First-principles data

Compound; Symmetry; Functional; Remark; Formation energy per atom [eV/atom]
monoclinic AgZnPS₂O₂; C2, no. 5; r2SCAN; -; -1.15
Ca2MgCo2; Immm; BEEF-vdW; -; 0.13
monoclinic Ni₃PdPt₄Pb₄; Cm, no. 8; SevenNet-l3i5 (machine-learned potential); -; -0.02
NaTl2TaSe4; I-42m; PBEsol; -; -0.65
hexagonal Y₂TiAu₆; P6/mmm, no. 191; HSE06; doubtful: it includes the strain energy of another functional's geometry; -0.53
tetragonal Y₂HfN₂S₂; I4/mmm, no. 139; r2SCAN; doubtful: it includes the strain energy of another functional's geometry; -2.07
Li3AuTe2; I4132; r2SCAN; -; -0.90
orthorhombic Sn₆S₂SeTe₃; Pmmm, no. 47; PBEsol; -; -0.30
rhombohedral AuCuF₆; R3̄, no. 148; SevenNet-l3i5 (machine-learned potential); -; -1.24
monoclinic Cu₂Si₂PBi₃; C2, no. 5; SOGGA; doubtful: it includes the strain energy of another functional's geometry; 0.24
orthorhombic InAl₆P₂As₅; Imm2, no. 44; SG4; doubtful: it includes the strain energy of another functional's geometry; -0.35
PbCd4S5; I4/mmm; HSE06; doubtful: it includes the strain energy of another functional's geometry; -0.56